First-principles data

Q: What does ωB97M-V//ωB97X-D3(BJ) give for the gas-phase dissociation ZrCl3(OiPr)⁺ → ZrCl2(OiPr) + Cl⁺ (remark: not checked against measurements)?
A: The dissociation energy at 0 K is 7.89 eV.